crystal	symmetry	theory	result
LaNi2Al2	P4/nmm	DFT-r2SCAN	La 5d partial density of states at the Fermi level per eV per La atom 0.92; La 4f partial density of states at the Fermi level per eV per La atom 0.079; Ni 3d partial density of states at the Fermi level per eV per Ni atom 0.53; Al 3p partial density of states at the Fermi level per eV per Al atom 0.65
hexagonal GaMn3Zr2	P6_3/mmc	DFT-r2SCAN	Zr 4d partial density of states at the Fermi level per eV per Zr atom 0.90; Mn 3d partial density of states at the Fermi level per eV per Mn atom 0.54; Ga 4s partial density of states at the Fermi level per eV per Ga atom 0.020; Ga 4p partial density of states at the Fermi level per eV per Ga atom 0.38
tetragonal NiCr4V5	P4/mmm	DFT-r2SCAN	V 3d partial density of states at the Fermi level per eV per V atom 0.86; Cr 3d partial density of states at the Fermi level per eV per Cr atom 0.51; Ni 3d partial density of states at the Fermi level per eV per Ni atom 0.51
NiPdB	Fdd2	DFT-r2SCAN	Ni 3d partial density of states at the Fermi level per eV per Ni atom 0.42; Pd 4d partial density of states at the Fermi level per eV per Pd atom 0.28; B 2p partial density of states at the Fermi level per eV per B atom 0.27
orthorhombic Fe6HfGe6	Immm	DFT-r2SCAN	Hf 5d partial density of states at the Fermi level per eV per Hf atom 0.73; Fe 3d partial density of states at the Fermi level per eV per Fe atom 0.48; Ge 4s partial density of states at the Fermi level per eV per Ge atom 0.031; Ge 4p partial density of states at the Fermi level per eV per Ge atom 0.16
monoclinic PtCo2Se6	C2/m	r2SCAN+rVV10	Co 3d partial density of states at the Fermi level per eV per Co atom 0.66; Pt 5d partial density of states at the Fermi level per eV per Pt atom 0.14; Se 4p partial density of states at the Fermi level per eV per Se atom 0.48
monoclinic Au4GeBi5	C2/m	r2SCAN+rVV10	Au 5d partial density of states at the Fermi level per eV per Au atom 0.093; Ge 4s partial density of states at the Fermi level per eV per Ge atom 0.054; Ge 4p partial density of states at the Fermi level per eV per Ge atom 0.47; Bi 6s partial density of states at the Fermi level per eV per Bi atom 0.022; Bi 6p partial density of states at the Fermi level per eV per Bi atom 0.58
monoclinic Au2Pd8Y	C2/m	DFT-r2SCAN	Y 4d partial density of states at the Fermi level per eV per Y atom 0.13; Pd 4d partial density of states at the Fermi level per eV per Pd atom 0.72; Au 5d partial density of states at the Fermi level per eV per Au atom 0.18
Ba6Sr2RhAu	Fm-3m	DFT-r2SCAN	Ba 5d partial density of states at the Fermi level per eV per Ba atom 0.69; Sr 4d partial density of states at the Fermi level per eV per Sr atom 0.90; Rh 4d partial density of states at the Fermi level per eV per Rh atom 0.084; Au 5d partial density of states at the Fermi level per eV per Au atom 0.016
tetragonal CuZrP	I4/mmm	DFT-r2SCAN	Zr 4d partial density of states at the Fermi level per eV per Zr atom 0.64; Cu 3d partial density of states at the Fermi level per eV per Cu atom 0.12; P 3p partial density of states at the Fermi level per eV per P atom 0.20
YMg5Pd6	P2/m	DFT-r2SCAN	Y 4d partial density of states at the Fermi level per eV per Y atom 0.74; Pd 4d partial density of states at the Fermi level per eV per Pd atom 0.18
Ca2PtIn	Amm2	DFT-r2SCAN	Ca 3d partial density of states at the Fermi level per eV per Ca atom 0.37; Pt 5d partial density of states at the Fermi level per eV per Pt atom 0.17; In 5s partial density of states at the Fermi level per eV per In atom 0.039; In 5p partial density of states at the Fermi level per eV per In atom 0.65
LaCr3Ti4O12	Im-3	r2SCAN+U	La 5d partial density of states at the Fermi level per eV per La atom 0.015; La 4f partial density of states at the Fermi level per eV per La atom 0.034; Cr 3d partial density of states at the Fermi level per eV per Cr atom 0.036; Ti 3d partial density of states at the Fermi level per eV per Ti atom 0.62; O 2p partial density of states at the Fermi level per eV per O atom 0.028
BaMnZnP	P4/nmm	r2SCAN+rVV10	Ba 5d partial density of states at the Fermi level per eV per Ba atom 0.70; Mn 3d partial density of states at the Fermi level per eV per Mn atom 0.49; Zn 3d partial density of states at the Fermi level per eV per Zn atom 0.006; P 3p partial density of states at the Fermi level per eV per P atom 0.041
rhombohedral Sn2Ni2Mg3	R-3m	DFT-r2SCAN	Ni 3d partial density of states at the Fermi level per eV per Ni atom 0.38; Sn 5s partial density of states at the Fermi level per eV per Sn atom 0.040; Sn 5p partial density of states at the Fermi level per eV per Sn atom 0.36
hexagonal AlV2N	P6_3/mmc	DFT-r2SCAN	V 3d partial density of states at the Fermi level per eV per V atom 0.89; Al 3p partial density of states at the Fermi level per eV per Al atom 0.075; N 2p partial density of states at the Fermi level per eV per N atom 0.078